r2SCAN predicts that Cs$_3$TaNb$_2$O$_6$F$_6$ [#7] has a largest longitudinal piezoelectric stress coefficient of 4.94 C/m², a largest longitudinal piezoelectric strain coefficient of 178.6 pC/N, a largest longitudinal piezoelectric voltage coefficient of 169.2 mV m/N, a largest piezoelectric shear coefficient of 376.2 pC/N, a hydrostatic piezoelectric coefficient of 27.5 pC/N and a largest coupling of a longitudinal thickness vibration of 49.5 %.